Calculated properties

| compound | system | functional | closest bonding distance of adsorbate B to surface Pt [Å] |
|---|---|---|---|
| B2H6/Pt(111), clean surface | coverage 0.94 per nm², reacted: split into B2H3 (on Pt) and 3 × H (on Pt), 4 B-H bonds opened | vdW-DF2 | 2.12 |